Relaxed structures from a DFT study of these cases:
- bis(cyclopentadienyl)dimethylhafnium adsorbed on a full inhibitor layer of aniline (bound by aniline → C6H6N* + ½ H2; 1.9 per nm²) on bare Ru(0001)
- the reaction [C6H6N]* + HfCp2Me2 → Me* + [C6H6N]Hf(C5H5)2Me* (HfCp2Me2 = bis(cyclopentadienyl)dimethylhafnium) at a full inhibitor layer of aniline (bound by aniline → C6H6N* + ½ H2; 1.9 per nm²) on bare Ru(0001)
- the reaction HfCp2Me2 → C12H15Hf* + H* (by C-H scission; HfCp2Me2 = bis(cyclopentadienyl)dimethylhafnium) at a full inhibitor layer of aniline (bound by aniline → C6H6N* + ½ H2; 1.9 per nm²) on bare Ru(0001)
- bis(cyclopentadienyl)dimethylhafnium adsorbed on a full inhibitor layer of aniline (bound by aniline → C6H6N* + ½ H2; 1.9 per nm²), less one molecule per cell, on bare Ru(0001)
- the reaction HfCp2Me2 → C12H15Hf* + H* (by C-H scission; HfCp2Me2 = bis(cyclopentadienyl)dimethylhafnium) at a full inhibitor layer of aniline (bound by aniline → C6H6N* + ½ H2; 1.9 per nm²), less one molecule per cell, on bare Ru(0001)
- the reaction [C6H6N]* + HfCp2Me2 → Me* + [C6H6N]Hf(C5H5)2Me* (HfCp2Me2 = bis(cyclopentadienyl)dimethylhafnium) at a full inhibitor layer of aniline (bound by aniline → C6H6N* + ½ H2; 1.9 per nm²), less one molecule per cell, on bare Ru(0001)

They can include metastable forms and reference structures, such as a clean host or a free molecule. Learned potentials proposed many of the starting structures, and made any amorphous part.

A slab (C30H34HfN3Ru100), relaxed in r2SCAN+rVV10 with the first 50 atoms held:
168
Lattice="13.485 0 0 -6.7425 11.6784 0 0 0 27.5" pbc="T T F"
Ru 0 1.557 6
Ru 2.697 1.557 6
Ru 5.394 1.557 6
Ru 8.091 1.557 6
Ru 10.788 1.557 6
Ru -1.349 3.893 6
Ru 1.348 3.893 6
Ru 4.045 3.893 6
Ru 6.742 3.893 6
Ru 9.439 3.893 6
Ru -2.697 6.229 6
Ru 0 6.229 6
Ru 2.697 6.229 6
Ru 5.394 6.229 6
Ru 8.091 6.229 6
Ru -4.046 8.564 6
Ru -1.349 8.564 6
Ru 1.348 8.564 6
Ru 4.045 8.564 6
Ru 6.742 8.564 6
Ru -5.394 10.9 6
Ru -2.697 10.9 6
Ru 0 10.9 6
Ru 2.697 10.9 6
Ru 5.394 10.9 6
Ru 1.348 0.779 8.126
Ru 4.045 0.779 8.126
Ru 6.742 0.779 8.126
Ru 9.439 0.779 8.126
Ru 12.136 0.779 8.126
Ru 0 3.114 8.126
Ru 2.697 3.114 8.126
Ru 5.394 3.114 8.126
Ru 8.091 3.114 8.126
Ru 10.788 3.114 8.126
Ru -1.349 5.45 8.126
Ru 1.348 5.45 8.126
Ru 4.045 5.45 8.126
Ru 6.742 5.45 8.126
Ru 9.439 5.45 8.126
Ru -2.697 7.786 8.126
Ru 0 7.786 8.126
Ru 2.697 7.786 8.126
Ru 5.394 7.786 8.126
Ru 8.091 7.786 8.126
Ru -4.046 10.121 8.126
Ru -1.349 10.121 8.126
Ru 1.348 10.121 8.126
Ru 4.045 10.121 8.126
Ru 6.742 10.121 8.126
Ru 2.688 1.565 10.23
Ru -1.349 3.896 10.229
Ru 4.053 3.89 10.245
Ru 6.747 3.882 10.246
Ru 5.399 6.221 10.219
Ru -1.347 8.558 10.234
Ru 4.046 8.568 10.229
Ru 6.751 8.555 10.237
Ru -2.694 10.898 10.222
Ru 5.398 1.548 10.254
Ru 8.1 1.549 10.267
Ru -0.004 1.56 10.255
Ru 10.786 1.556 10.25
Ru 1.341 3.903 10.252
Ru 9.442 3.899 10.251
Ru -2.706 6.235 10.262
Ru 0.001 6.219 10.263
Ru 2.693 6.229 10.257
Ru 8.085 6.231 10.272
Ru -4.045 8.565 10.261
Ru 1.344 8.568 10.264
Ru -5.385 10.902 10.255
Ru 0.004 10.901 10.278
Ru 2.714 10.896 10.27
Ru 5.4 10.892 10.251
Ru 1.35 0.796 12.31
Ru 4.015 0.837 12.3
Ru 6.738 0.817 12.331
Ru 9.447 0.762 12.338
Ru 12.159 0.755 12.28
Ru 0.028 3.107 12.336
Ru 2.694 3.123 12.263
Ru 5.403 3.116 12.289
Ru 8.123 3.101 12.273
Ru 10.787 3.12 12.329
Ru 4.048 5.439 12.316
Ru 6.783 5.391 12.343
Ru 9.455 5.463 12.297
Ru -2.685 7.802 12.284
Ru 0.018 7.806 12.273
Ru 2.674 7.794 12.27
Ru 5.395 7.803 12.274
Ru -4.05 10.129 12.317
Ru -1.329 10.097 12.346
Ru 1.383 10.099 12.336
Ru 6.719 10.123 12.293
Ru -1.371 5.516 12.351
Ru 1.368 5.481 12.356
Ru 8.098 7.791 12.353
Ru 4.03 10.122 12.37
H 6.736 11.677 13.344
C 3.14 10.573 14.208
C 2.831 0.061 14.414
C 5.318 0.159 14.408
C 4.04 0.831 14.437
N 6.442 0.938 14.42
C 5.636 4.687 14.427
C -2.434 4.833 14.411
C 4.275 6.73 14.369
C 6.763 6.913 14.43
C 5.462 7.553 14.382
C -1.169 2.726 14.488
C 0.07 3.434 14.477
C 11.047 3.394 14.478
C 0.056 4.884 14.461
C 4.34 5.309 14.466
N 1.245 5.539 14.512
C 6.836 5.469 14.497
C -1.214 5.578 14.495
N 7.874 7.706 14.49
C -2.626 9.652 14.458
C -3.896 10.311 14.478
C -1.39 10.381 14.478
H 10.629 0.977 14.555
H 3.336 7.206 14.639
H 1.904 0.561 14.703
H 5.716 3.632 14.701
H 10.128 5.347 14.685
H 1.069 6.526 14.706
H -2.605 8.601 14.749
C 9.908 0.217 14.807
H 7.238 0.407 14.764
H 12.356 1.693 14.815
H 4.023 1.841 14.834
H 3.478 4.773 14.844
H 8.672 7.146 14.791
H 5.396 8.553 14.793
H -4.764 9.773 14.84
H 10.19 2.913 14.937
H 0.954 2.966 14.899
H 7.74 5.016 14.892
H -1.223 6.595 14.877
H 1.929 8.811 14.916
H -0.504 9.917 14.892
C 2.195 9.853 15.034
H 6.17 11.486 15.271
H 6.655 9.846 15.664
C 8.996 0.298 15.892
C 1.659 10.711 16.041
C 6.1 10.712 16.038
H 8.785 1.173 16.487
H 3.136 7.377 16.773
H 0.906 10.449 16.77
Hf 4.006 10.439 16.765
H 6.642 11.067 16.926
H 5.766 7.811 17.085
H 11.14 1.471 17.326
C 3.587 8.072 17.464
C 4.973 8.279 17.649
C 10.929 0.629 17.998
C 2.897 8.898 18.387
H 1.827 8.951 18.513
H 10.048 0.901 18.588
H 11.77 0.544 18.693
C 5.138 9.234 18.674
H 6.08 9.632 19.02
C 3.858 9.613 19.136
H 3.652 10.336 19.908

A slab (C30H34HfN3Ru100), relaxed in r2SCAN+rVV10 with the first 50 atoms held:
168
Lattice="13.485 0 0 -6.7425 11.6784 0 0 0 27.5" pbc="T T F"
Ru 0 1.557 6
Ru 2.697 1.557 6
Ru 5.394 1.557 6
Ru 8.091 1.557 6
Ru 10.788 1.557 6
Ru -1.349 3.893 6
Ru 1.348 3.893 6
Ru 4.045 3.893 6
Ru 6.742 3.893 6
Ru 9.439 3.893 6
Ru -2.697 6.229 6
Ru 0 6.229 6
Ru 2.697 6.229 6
Ru 5.394 6.229 6
Ru 8.091 6.229 6
Ru -4.046 8.564 6
Ru -1.349 8.564 6
Ru 1.348 8.564 6
Ru 4.045 8.564 6
Ru 6.742 8.564 6
Ru -5.394 10.9 6
Ru -2.697 10.9 6
Ru 0 10.9 6
Ru 2.697 10.9 6
Ru 5.394 10.9 6
Ru 1.348 0.779 8.126
Ru 4.045 0.779 8.126
Ru 6.742 0.779 8.126
Ru 9.439 0.779 8.126
Ru 12.136 0.779 8.126
Ru 0 3.114 8.126
Ru 2.697 3.114 8.126
Ru 5.394 3.114 8.126
Ru 8.091 3.114 8.126
Ru 10.788 3.114 8.126
Ru -1.349 5.45 8.126
Ru 1.348 5.45 8.126
Ru 4.045 5.45 8.126
Ru 6.742 5.45 8.126
Ru 9.439 5.45 8.126
Ru -2.697 7.786 8.126
Ru 0 7.786 8.126
Ru 2.697 7.786 8.126
Ru 5.394 7.786 8.126
Ru 8.091 7.786 8.126
Ru -4.046 10.121 8.126
Ru -1.349 10.121 8.126
Ru 1.348 10.121 8.126
Ru 4.045 10.121 8.126
Ru 6.742 10.121 8.126
Ru 2.692 1.558 10.245
Ru -1.347 3.885 10.241
Ru 1.349 3.898 10.244
Ru 4.053 3.887 10.247
Ru 9.439 3.891 10.235
Ru 5.397 6.224 10.22
Ru -1.349 8.564 10.24
Ru 1.355 8.57 10.246
Ru 4.039 8.555 10.231
Ru 6.744 8.559 10.243
Ru -5.391 10.905 10.247
Ru -2.694 10.909 10.223
Ru 5.401 1.546 10.279
Ru 0.002 1.557 10.264
Ru 8.091 1.559 10.271
Ru 10.793 1.568 10.258
Ru 6.744 3.88 10.25
Ru -2.703 6.228 10.258
Ru 0.002 6.213 10.259
Ru 2.696 6.23 10.259
Ru 8.082 6.228 10.27
Ru -4.044 8.558 10.26
Ru 0.009 10.913 10.254
Ru 2.696 10.905 10.254
Ru 5.399 10.893 10.256
Ru 12.154 0.716 12.301
Ru 1.359 0.766 12.305
Ru 4.037 0.825 12.349
Ru 9.449 0.756 12.325
Ru 2.707 3.123 12.272
Ru 5.419 3.108 12.301
Ru 8.114 3.095 12.282
Ru 4.049 5.436 12.317
Ru 6.775 5.399 12.332
Ru 9.446 5.44 12.283
Ru -1.36 5.496 12.325
Ru -2.697 7.781 12.285
Ru 0.022 7.816 12.265
Ru 2.664 7.841 12.289
Ru 5.385 7.819 12.306
Ru 8.098 7.778 12.347
Ru -4.053 10.1 12.335
Ru -1.322 10.107 12.302
Ru 1.361 10.077 12.286
Ru 6.753 10.136 12.276
Ru 4.034 10.158 12.309
Ru 6.781 0.813 12.372
Ru 0.04 3.076 12.383
Ru 10.792 3.128 12.369
Ru 1.368 5.501 12.353
C 3.968 11.528 14.055
C 2.781 0.142 14.39
H 9.801 0.426 14.369
C 5.522 4.814 14.405
C 4.298 6.945 14.413
C 6.789 6.959 14.439
C 5.532 7.684 14.44
C -2.988 9.555 14.373
C -1.644 10.112 14.432
H 11.577 0.305 14.549
C 4.098 0.726 14.492
C -0.802 2.644 14.498
C 11.321 3.137 14.494
C 0.31 3.521 14.5
C -2.362 4.551 14.474
C 0.099 4.954 14.46
C -1.256 5.468 14.483
C 4.273 5.515 14.465
C 6.775 5.512 14.476
N 1.204 5.735 14.498
N 7.951 7.668 14.494
C -4.139 10.393 14.474
H 3.837 10.522 14.504
H 5.524 3.747 14.65
H 0.943 6.713 14.644
C -1.501 11.536 14.554
H 1.931 0.768 14.676
H 8.71 7.031 14.738
H 3.385 7.471 14.695
H -3.104 8.513 14.672
H 0.472 11.446 14.667
H -0.623 1.633 14.842
H 10.146 4.928 14.775
H 3.378 5.034 14.842
H -5.067 9.97 14.836
N 6.454 0.409 14.947
H 4.213 1.723 14.909
H 10.558 2.526 14.95
H 1.275 3.194 14.876
H 7.649 5.007 14.875
H -1.404 6.47 14.878
H 5.55 8.681 14.868
H -0.865 9.511 14.892
H 8.285 2.568 15.029
C 8.283 2.507 16.114
H 2.268 10.7 16.113
H 9.99 1.147 16.557
H 6.51 3.745 16.684
H 3.719 0.332 16.848
H 1.033 9.649 16.808
C 9.166 1.747 16.908
C 7.324 3.099 16.979
C 1.584 10.583 16.961
Hf 6.916 0.655 17.053
H -1.685 9.72 17.15
C 4.483 0.142 17.583
H 2.21 10.449 17.85
C -1.564 10.606 17.753
C 8.765 1.873 18.262
C 7.647 2.731 18.304
C 4.959 1.062 18.545
H 4.617 2.078 18.673
C -0.67 10.762 18.838
H 9.238 1.396 19.107
H 7.11 3.032 19.189
H 0.011 10.013 19.209
C 5.935 0.397 19.332
H 6.482 0.82 20.16

A slab (C30H34HfN3Ru100), relaxed in r2SCAN+rVV10 with the first 50 atoms held:
168
Lattice="13.485 0 0 -6.7425 11.6784 0 0 0 27.5" pbc="T T F"
Ru 0 1.557 6
Ru 2.697 1.557 6
Ru 5.394 1.557 6
Ru 8.091 1.557 6
Ru 10.788 1.557 6
Ru -1.349 3.893 6
Ru 1.348 3.893 6
Ru 4.045 3.893 6
Ru 6.742 3.893 6
Ru 9.439 3.893 6
Ru -2.697 6.229 6
Ru 0 6.229 6
Ru 2.697 6.229 6
Ru 5.394 6.229 6
Ru 8.091 6.229 6
Ru -4.046 8.564 6
Ru -1.349 8.564 6
Ru 1.348 8.564 6
Ru 4.045 8.564 6
Ru 6.742 8.564 6
Ru -5.394 10.9 6
Ru -2.697 10.9 6
Ru 0 10.9 6
Ru 2.697 10.9 6
Ru 5.394 10.9 6
Ru 1.348 0.779 8.126
Ru 4.045 0.779 8.126
Ru 6.742 0.779 8.126
Ru 9.439 0.779 8.126
Ru 12.136 0.779 8.126
Ru 0 3.114 8.126
Ru 2.697 3.114 8.126
Ru 5.394 3.114 8.126
Ru 8.091 3.114 8.126
Ru 10.788 3.114 8.126
Ru -1.349 5.45 8.126
Ru 1.348 5.45 8.126
Ru 4.045 5.45 8.126
Ru 6.742 5.45 8.126
Ru 9.439 5.45 8.126
Ru -2.697 7.786 8.126
Ru 0 7.786 8.126
Ru 2.697 7.786 8.126
Ru 5.394 7.786 8.126
Ru 8.091 7.786 8.126
Ru -4.046 10.121 8.126
Ru -1.349 10.121 8.126
Ru 1.348 10.121 8.126
Ru 4.045 10.121 8.126
Ru 6.742 10.121 8.126
Ru 2.692 1.56 10.248
Ru -1.348 3.884 10.244
Ru 1.35 3.899 10.244
Ru 4.052 3.889 10.243
Ru 9.441 3.891 10.233
Ru 5.396 6.223 10.223
Ru -1.348 8.568 10.244
Ru 1.354 8.571 10.249
Ru 4.039 8.554 10.23
Ru 6.744 8.558 10.244
Ru -2.692 10.905 10.225
Ru 5.405 1.549 10.275
Ru 0 1.559 10.256
Ru 8.095 1.561 10.266
Ru 10.794 1.571 10.258
Ru 6.744 3.882 10.253
Ru -2.703 6.23 10.257
Ru 0.002 6.215 10.259
Ru 2.697 6.23 10.26
Ru 8.082 6.228 10.273
Ru -4.042 8.561 10.264
Ru -5.389 10.903 10.252
Ru 0.005 10.908 10.253
Ru 2.697 10.903 10.254
Ru 5.399 10.894 10.252
Ru 12.152 0.716 12.297
Ru 1.351 0.769 12.309
Ru 4.038 0.833 12.327
Ru 6.796 0.801 12.333
Ru 9.448 0.755 12.321
Ru 2.706 3.126 12.275
Ru 5.425 3.101 12.304
Ru 8.107 3.085 12.287
Ru 4.049 5.432 12.32
Ru 6.774 5.398 12.332
Ru 9.448 5.438 12.283
Ru -1.357 5.496 12.316
Ru -2.691 7.782 12.289
Ru 0.02 7.82 12.269
Ru 2.671 7.838 12.29
Ru 5.386 7.816 12.31
Ru 8.103 7.772 12.349
Ru -4.062 10.106 12.337
Ru -1.322 10.128 12.332
Ru 1.353 10.088 12.292
Ru 6.747 10.131 12.275
Ru 4.037 10.158 12.303
Ru 0.039 3.073 12.384
Ru 10.792 3.131 12.385
Ru 1.366 5.509 12.354
C 3.995 11.523 14.042
C 2.647 0.047 14.327
H 9.819 0.396 14.364
C 5.473 4.825 14.435
C 6.795 6.932 14.443
C 4.302 6.985 14.41
C 5.554 7.689 14.443
C -2.939 9.558 14.409
H 11.602 0.32 14.521
C 3.908 0.746 14.473
C -0.771 2.639 14.501
C 11.341 3.107 14.511
C 0.324 3.536 14.496
C -2.369 4.515 14.485
C 0.087 4.965 14.454
C -1.277 5.453 14.474
C 6.744 5.487 14.486
C 4.244 5.554 14.473
N 1.18 5.764 14.493
N 7.97 7.618 14.494
C -1.652 10.225 14.487
C -4.157 10.299 14.476
H 3.895 10.518 14.501
H 1.741 0.611 14.586
H 0.905 6.739 14.639
C -1.635 11.653 14.63
H 5.441 3.763 14.692
H 8.721 6.969 14.731
H 3.402 7.534 14.69
H -2.981 8.503 14.687
H 10.138 4.877 14.797
H 3.333 5.099 14.845
H -5.056 9.805 14.821
H -0.574 1.633 14.851
H 6.266 1.561 14.861
H 3.897 1.734 14.927
H 1.296 3.227 14.87
H 7.606 4.955 14.88
H -1.441 6.454 14.866
H 5.599 8.687 14.866
H -0.804 9.689 14.899
H 10.601 2.481 14.987
N 6.238 0.578 15.139
H 8.533 2.146 15.138
H 1.872 10.275 15.321
C 8.499 2.007 16.215
H 1.049 9.112 16.352
C 1.592 10.063 16.363
H 10.149 0.566 16.603
H 6.759 3.274 16.806
H 2.521 9.891 16.917
H -2.838 11.348 16.949
Hf 7.065 0.119 17.039
C 9.335 1.164 16.979
H -1.406 9.088 17.038
C 7.544 2.586 17.087
C -2.044 11.126 17.646
C -1.292 9.936 17.694
C 8.894 1.214 18.323
C 7.8 2.109 18.39
C 5.183 0.312 18.658
C -0.352 10.048 18.747
H 4.809 1.3 18.88
H 0.377 9.302 19.024
H 9.324 0.67 19.151
H 7.245 2.369 19.278
C -0.529 11.306 19.354
H 6.78 0.014 20.187

A slab (C24H28HfN2Ru100), relaxed in r2SCAN+rVV10 with the first 50 atoms held:
155
Lattice="13.485 0 0 -6.7425 11.6784 0 0 0 27.5" pbc="T T F"
Ru 0 1.557 6
Ru 2.697 1.557 6
Ru 5.394 1.557 6
Ru 8.091 1.557 6
Ru 10.788 1.557 6
Ru -1.349 3.893 6
Ru 1.348 3.893 6
Ru 4.045 3.893 6
Ru 6.742 3.893 6
Ru 9.439 3.893 6
Ru -2.697 6.229 6
Ru 0 6.229 6
Ru 2.697 6.229 6
Ru 5.394 6.229 6
Ru 8.091 6.229 6
Ru -4.046 8.564 6
Ru -1.349 8.564 6
Ru 1.348 8.564 6
Ru 4.045 8.564 6
Ru 6.742 8.564 6
Ru -5.394 10.9 6
Ru -2.697 10.9 6
Ru 0 10.9 6
Ru 2.697 10.9 6
Ru 5.394 10.9 6
Ru 1.348 0.779 8.126
Ru 4.045 0.779 8.126
Ru 6.742 0.779 8.126
Ru 9.439 0.779 8.126
Ru 12.136 0.779 8.126
Ru 0 3.114 8.126
Ru 2.697 3.114 8.126
Ru 5.394 3.114 8.126
Ru 8.091 3.114 8.126
Ru 10.788 3.114 8.126
Ru -1.349 5.45 8.126
Ru 1.348 5.45 8.126
Ru 4.045 5.45 8.126
Ru 6.742 5.45 8.126
Ru 9.439 5.45 8.126
Ru -2.697 7.786 8.126
Ru 0 7.786 8.126
Ru 2.697 7.786 8.126
Ru 5.394 7.786 8.126
Ru 8.091 7.786 8.126
Ru -4.046 10.121 8.126
Ru -1.349 10.121 8.126
Ru 1.348 10.121 8.126
Ru 4.045 10.121 8.126
Ru 6.742 10.121 8.126
Ru 10.795 1.551 10.243
Ru -1.343 3.893 10.246
Ru 4.052 3.893 10.244
Ru 9.44 3.898 10.243
Ru 5.39 6.229 10.224
Ru -1.349 8.556 10.249
Ru -5.394 10.905 10.245
Ru -2.697 10.902 10.226
Ru 2.701 10.913 10.247
Ru 5.403 10.909 10.242
Ru -0.001 1.559 10.257
Ru 2.691 1.562 10.25
Ru 5.391 1.551 10.264
Ru 8.092 1.552 10.26
Ru 1.352 3.899 10.251
Ru 6.741 3.885 10.257
Ru -2.696 6.233 10.255
Ru 0.007 6.228 10.259
Ru 2.701 6.234 10.252
Ru 8.087 6.238 10.266
Ru -4.04 8.561 10.264
Ru 1.35 8.566 10.256
Ru 4.042 8.566 10.255
Ru 6.748 8.562 10.254
Ru -0.001 10.908 10.255
Ru 1.343 0.804 12.302
Ru 4.027 0.825 12.327
Ru 0.064 3.134 12.29
Ru 2.655 3.135 12.281
Ru 5.408 3.114 12.296
Ru 8.09 3.118 12.27
Ru 10.801 3.139 12.308
Ru 1.32 5.441 12.298
Ru 4.028 5.434 12.345
Ru 6.77 5.416 12.32
Ru -1.333 5.479 12.299
Ru 9.48 5.454 12.284
Ru -2.668 7.725 12.309
Ru 0.033 7.753 12.296
Ru 2.652 7.821 12.312
Ru 5.388 7.823 12.317
Ru -4.054 10.126 12.323
Ru -1.318 10.085 12.317
Ru 1.382 10.079 12.279
Ru 4.041 10.119 12.269
Ru 6.739 10.143 12.278
Ru 6.752 0.789 12.351
Ru 9.458 0.777 12.39
Ru 12.162 0.769 12.407
Ru 8.106 7.789 12.357
C 2.943 0.062 14.424
C 9.61 1.838 14.393
C 5.474 4.823 14.443
C 4.272 6.966 14.437
C 6.765 6.961 14.442
C -2.658 9.569 14.439
C -1.311 11.668 14.447
C 10.045 0.434 14.489
C 11.53 0.43 14.52
N 6.617 0.668 14.504
C 4.199 0.752 14.466
C 11.983 1.811 14.451
C 10.811 2.702 14.46
C 4.233 5.536 14.501
C 6.733 5.513 14.473
C 5.511 7.693 14.454
N 7.93 7.667 14.493
C -1.378 10.219 14.47
C -3.88 10.309 14.479
H 2.051 0.63 14.696
H 8.617 2.169 14.676
H 5.477 3.766 14.717
H 8.696 7.041 14.745
H 3.364 7.506 14.707
H -2.694 8.511 14.705
H 0.613 11.676 14.723
H -0.524 2.147 14.765
H 4.243 1.754 14.878
H 10.823 3.704 14.88
H 3.352 5.047 14.899
H 7.608 4.996 14.854
H 5.535 8.688 14.888
H -0.524 9.676 14.866
H -4.772 9.818 14.85
H 2.717 11.302 14.909
H 5.366 11.289 14.92
H 7.523 1.703 16.581
H 8.814 4.068 16.581
Hf 10.673 1.533 16.662
H -0.039 1.778 16.938
H -0.689 3.415 16.985
H 3.711 10.369 16.964
H 5.394 10.865 17.109
C 8.299 2.007 17.273
C -0.861 2.389 17.33
C 8.982 3.251 17.269
C 4.369 11.137 17.392
C 8.821 1.234 18.334
C 9.915 3.244 18.331
H -0.766 2.397 18.42
H 4.304 11.035 18.478
H 8.527 0.228 18.588
H 10.598 4.04 18.581
C 9.821 1.994 18.98
H 10.435 1.662 19.804

A slab (C24H28HfN2Ru100), relaxed in r2SCAN+rVV10 with the first 50 atoms held:
155
Lattice="13.485 0 0 -6.7425 11.6784 0 0 0 27.5" pbc="T T F"
Ru 0 1.557 6
Ru 2.697 1.557 6
Ru 5.394 1.557 6
Ru 8.091 1.557 6
Ru 10.788 1.557 6
Ru -1.349 3.893 6
Ru 1.348 3.893 6
Ru 4.045 3.893 6
Ru 6.742 3.893 6
Ru 9.439 3.893 6
Ru -2.697 6.229 6
Ru 0 6.229 6
Ru 2.697 6.229 6
Ru 5.394 6.229 6
Ru 8.091 6.229 6
Ru -4.046 8.564 6
Ru -1.349 8.564 6
Ru 1.348 8.564 6
Ru 4.045 8.564 6
Ru 6.742 8.564 6
Ru -5.394 10.9 6
Ru -2.697 10.9 6
Ru 0 10.9 6
Ru 2.697 10.9 6
Ru 5.394 10.9 6
Ru 1.348 0.779 8.126
Ru 4.045 0.779 8.126
Ru 6.742 0.779 8.126
Ru 9.439 0.779 8.126
Ru 12.136 0.779 8.126
Ru 0 3.114 8.126
Ru 2.697 3.114 8.126
Ru 5.394 3.114 8.126
Ru 8.091 3.114 8.126
Ru 10.788 3.114 8.126
Ru -1.349 5.45 8.126
Ru 1.348 5.45 8.126
Ru 4.045 5.45 8.126
Ru 6.742 5.45 8.126
Ru 9.439 5.45 8.126
Ru -2.697 7.786 8.126
Ru 0 7.786 8.126
Ru 2.697 7.786 8.126
Ru 5.394 7.786 8.126
Ru 8.091 7.786 8.126
Ru -4.046 10.121 8.126
Ru -1.349 10.121 8.126
Ru 1.348 10.121 8.126
Ru 4.045 10.121 8.126
Ru 6.742 10.121 8.126
Ru 10.795 1.551 10.243
Ru -1.343 3.893 10.246
Ru 4.051 3.894 10.246
Ru 9.44 3.898 10.243
Ru 5.389 6.229 10.225
Ru -1.349 8.556 10.249
Ru -5.394 10.905 10.245
Ru -2.696 10.902 10.226
Ru 2.702 10.914 10.247
Ru 5.403 10.909 10.242
Ru -0.001 1.559 10.257
Ru 2.692 1.562 10.25
Ru 5.392 1.551 10.264
Ru 8.093 1.552 10.261
Ru 1.353 3.899 10.252
Ru 6.742 3.885 10.257
Ru -2.696 6.233 10.255
Ru 0.008 6.228 10.259
Ru 2.701 6.234 10.252
Ru 8.087 6.237 10.265
Ru -4.04 8.562 10.265
Ru 1.35 8.566 10.256
Ru 4.042 8.567 10.256
Ru 6.748 8.562 10.255
Ru 0 10.908 10.256
Ru 1.344 0.804 12.302
Ru 4.028 0.826 12.327
Ru 0.064 3.134 12.29
Ru 2.656 3.135 12.282
Ru 5.408 3.114 12.297
Ru 8.091 3.118 12.271
Ru 10.802 3.14 12.306
Ru 1.321 5.442 12.298
Ru 4.027 5.435 12.345
Ru 6.771 5.417 12.318
Ru -1.333 5.479 12.299
Ru 9.481 5.455 12.284
Ru -2.666 7.726 12.31
Ru 0.033 7.753 12.296
Ru 2.653 7.821 12.313
Ru 5.389 7.823 12.314
Ru -4.053 10.128 12.323
Ru -1.316 10.085 12.32
Ru 1.383 10.079 12.28
Ru 4.042 10.119 12.27
Ru 6.741 10.144 12.279
Ru 6.753 0.792 12.352
Ru 9.458 0.777 12.392
Ru 12.163 0.77 12.408
Ru 8.107 7.79 12.358
C 2.946 0.057 14.428
C 9.615 1.844 14.394
C 11.988 1.809 14.448
C 5.468 4.825 14.441
C 4.265 6.966 14.44
C 6.759 6.964 14.44
C -2.648 9.566 14.431
C -1.307 11.67 14.447
C 10.045 0.44 14.494
C 11.53 0.43 14.521
N 6.619 0.673 14.504
C 4.2 0.75 14.465
C 10.819 2.705 14.455
C 4.227 5.537 14.505
C 6.728 5.515 14.47
C 5.504 7.694 14.452
N 7.924 7.671 14.492
C -1.369 10.22 14.471
C -3.872 10.304 14.477
H 7.36 0.005 14.721
H 2.053 0.622 14.701
H 8.624 2.18 14.677
H 5.472 3.768 14.714
H 8.69 7.046 14.748
H 3.358 7.507 14.714
H -2.681 8.508 14.697
H -0.517 2.142 14.762
H 4.242 1.752 14.878
H 10.835 3.706 14.878
H 3.346 5.047 14.902
H 7.603 4.999 14.854
H 5.528 8.69 14.882
H -0.516 9.681 14.872
H -4.761 9.809 14.85
H 2.715 11.31 14.917
H 5.363 11.287 14.918
H 7.531 1.692 16.593
H 8.797 4.067 16.557
Hf 10.684 1.552 16.663
H -0.034 1.793 16.943
H -0.663 3.438 16.945
H 3.719 10.395 16.997
H 5.406 10.882 17.107
C 8.307 2.011 17.277
C -0.851 2.423 17.317
C 8.978 3.262 17.254
C 4.389 11.163 17.404
C 8.842 1.258 18.345
C 9.916 3.278 18.31
H -0.759 2.459 18.406
H 10.594 4.083 18.546
H 4.341 11.073 18.493
H 8.56 0.252 18.614
C 9.839 2.035 18.977
H 10.46 1.721 19.801
